First-principles data

bare NiAl (110) substrate, As atom (in AsH; bonded to H, and to 2 Ni and 2 Al of the surface) of reacted AsH3 (split into AsH (on Al and Ni) and 2 × H (on Ni)), adsorption density 1.08 nm⁻²; RPBE ΔSCF on r2SCAN+rVV10 geometries (remark: not checked against measurements; other products may be lower); shift in As 3d5/2 core ionisation energy (binding energy plus adsorbate-free surface work function) relative to arsenic attached to 3 H in AsH₃ gas -3.25 eV
gaseous triethoxyarsine (As(OEt)3), As atom (bonded to 3 O), free molecule; PBEsol ΔSCF on r2SCAN+rVV10 geometries (remark: its lab check passed, but lacked some of these elements); As 3d5/2 binding energy shift relative to As bonded to 3 H in gas-phase AsH₃ 0.43 eV
bare GaAs (110) substrate, surface As atom (bonded to 3 Ga, and to Si of the adsorbate; 0.4 Å below the adsorbate-free surface's top heavy atom) beside reacted SiCl4 (split into Cl3Si (on As) and Cl (on Ga)), adsorption density 0.74 nm⁻²; PBEsol ΔSCF on r2SCAN+rVV10 geometries (remark: its lab check passed, but had no case like this; other products may be lower); As 3d5/2 chemical shift referenced to the substrate's own As 3d5/2 line 0.59 eV
gaseous triethylarsine (AsEt3), As atom (bonded to 3 C), free molecule; RPBE ΔSCF on r2SCAN+rVV10 geometries (remark: its lab check passed, but lacked some of these elements); As 3d5/2 binding energy shift relative to As bonded to 3 H in gas-phase AsH₃ -1.72 eV